Computed values

compound; case; theory; remark; result
MoO2I2* → MoO2I* + I* on Mo(321) precovered with 5.4 Si/nm²; supercell area of 1.11 nm²; harmonic transition-state theory on optB88-vdW//rev-vdW-DF2; "the same calculation in rev-vdW-DF2 missed its lab check on clean surfaces' barriers; it may split as it lands; may be too fast, as any rise to the separated fragments isn't counted"; "log10 of the rate constant of the forward reaction in s⁻¹ at 200 °C 9.6; log10 of the rate constant of the forward reaction in s⁻¹ at 300 °C 10.1; log10 of the rate constant of the forward reaction in s⁻¹ at 400 °C 10.4"
Ru(CH3)Cl(CO)3* + H* -> RuCl(CO)3* + CH4* on Al/Ru-terminated RuAl (110); -; harmonic transition-state theory on RPBE//rev-vdW-DF2; a much lower path may exist; "log10 k_fwd (s⁻¹ per site, unit coverages) at 200 °C -1.8; log10 k_fwd (s⁻¹ per site, unit coverages) at 300 °C 1.0; log10 k_fwd (s⁻¹ per site, unit coverages) at 400 °C 3.0; log10 of the reverse rate constant in s⁻¹ at 300 °C, per site at unit coverages -1.3"
the reaction Rh(EtCp)(chd)* → Rh(cyclo[C(CHCH3)CHCHCHCH])(chd)* + H* on Rh(111) precovered with 7.6 CO per nm²; 1.57 nm² cell, chd: 1,3-cyclohexadiene; harmonic transition-state theory on rev-vdW-DF2; "this method missed its lab check on clean surfaces' barriers; may be too fast, as any rise to the separated fragments isn't counted"; "log10 of the rate constant of the forward reaction in s⁻¹ at 200 °C 9.3; log10 of the rate constant of the forward reaction in s⁻¹ at 300 °C 9.9; log10 of the rate constant of the forward reaction in s⁻¹ at 400 °C 10.3"
surface reaction HI_ad → H_ad + I_ad on Ru(0001) in the presence of 11.8 preadsorbed F per nm²; supercell area of 1.02 nm²; harmonic transition-state theory on rev-vdW-DF2; this method missed its lab check on clean surfaces' barriers; "log10 of the rate constant of the forward reaction in s⁻¹ at 200 °C 7.6; log10 of the rate constant of the forward reaction in s⁻¹ at 300 °C 8.6; log10 of the rate constant of the forward reaction in s⁻¹ at 400 °C 9.3; log10 of the reverse rate constant in s⁻¹ at 300 °C, per site at unit coverages 1.3"
breakdown of Ir(CH2CHCH2)3* into Ir(CH2CHCH2)2* and CH2CHCH2* on an Ir(111) surface carrying a preadsorbed O layer of 5.0 atoms per nm²; supercell area of 1.61 nm²; harmonic transition-state theory on optB88-vdW//rev-vdW-DF2; "the same calculation in rev-vdW-DF2 missed its lab check on clean surfaces' barriers; DFT didn't follow the whole path; may be too fast, as any rise to the separated fragments isn't counted"; "log10 of the rate constant of the forward reaction in s⁻¹ at 200 °C 10.3; log10 of the rate constant of the forward reaction in s⁻¹ at 300 °C 10.7; log10 of the rate constant of the forward reaction in s⁻¹ at 400 °C 11.1"
dissociation of adsorbed AlH(CH3)2 into adsorbed AlH(CH3) and CH3 on Cl-precovered, Al-terminated θ-CuAl2(001) (9.6 Cl/nm²); supercell area of 1.46 nm²; harmonic transition-state theory on RPBE//rev-vdW-DF2; "the surface itself rearranges; the layer rearranges into a higher form than its reference, and a lower one may exist; the layer has a lower arrangement that the search missed; the barrier may be too high, as the path starts above the reactants' lowest state; may include a further rebuilding of the surface"; "log10 of the rate constant of the forward reaction in s⁻¹ at 200 °C -3.5; log10 of the rate constant of the forward reaction in s⁻¹ at 300 °C -1.0; log10 of the rate constant of the forward reaction in s⁻¹ at 400 °C 0.8"
reaction Ni(CH2CHCH2)(Cp)* + H* → Ni(Cp)* + CH3CHCH2* on Al-terminated NiAl(100); -; harmonic transition-state theory on rev-vdW-DF2; "this method missed its lab check on barriers; no saddle was found on the path"; "log10 k_fwd (s⁻¹ per site, unit coverages) at 200 °C 3.5; log10 k_fwd (s⁻¹ per site, unit coverages) at 300 °C 5.2; log10 k_fwd (s⁻¹ per site, unit coverages) at 400 °C 6.5; log10 of the reverse rate constant in s⁻¹ at 300 °C, per site at unit coverages -2.2"
the reaction Mo((CH3)3CN)2(N(CH3)2)2* → Mo((CH3)3CN)(N(CH3)2)2* + (CH3)3CN* on Si-terminated tetragonal MoSi2(112) precovered with 4.8 H per nm²; 1.65 nm² cell; harmonic transition-state theory on optB88-vdW//rev-vdW-DF2; "the same calculation in rev-vdW-DF2 missed its lab check on clean surfaces' barriers; may be too fast, as any rise to the separated fragments isn't counted"; "log10 of the rate constant of the forward reaction in s⁻¹ at 200 °C -4.9; log10 of the rate constant of the forward reaction in s⁻¹ at 300 °C -1.8; log10 of the rate constant of the forward reaction in s⁻¹ at 400 °C 0.3; log10 of the probability of reaction per impinging gas molecule at 300 °C, provided the layer does not block it -0.6"